Computed values

| Formula | Symmetry | System | Functional | Solution energy of Fe on the Si site [eV] | Heat of solution of iron on the silicon sublattice at the solubility limit [eV] | Fe_Si defect relaxation volume ΔV_rel [Å³] |
|---|---|---|---|---|---|---|
| Hf₄SiC₂ | Cmcm | isolated Fe solute atom | PBEsol | 0.53 | 1.09 | -2.3 |